Crystal, Symmetry, Case, Theory, Theoretical band gap [eV]
RbCsSe, #129, lattice parameters set to CsKSe values, sX-LDA, 2.62
ZrHf3, #221, -, DFT-HSE06, 0.00
Li2GaBS4, I-4, -, DFT-r2SCAN, 3.45
BaAgAuSiSe4, C2, -, PBEsol+D3, 0.54
AlIn2Sc2N5, #160, at p = 2 GPa, DFT-PBEsol, 1.74
Li2CaSr3, #123, -, DFT-HSE06, 0.00
Sc6TaVO2, Fm-3m, -, HSE12s, 0.00
HfZr2Se6, R-3, -, rVV10, 0.28
SbAlO3, #160, -, r2SCANh, 4.29
Pb5S3Se2, #166, -4.5% uniaxial strain parallel to [0001], DFT-HSE06, 0.37
ZnC4H4Se2S2, #5, -, DFT-HSE06, 2.98
KLa2NbO6, C2/m, -, GW (G₀W₀@HSE06), 5.87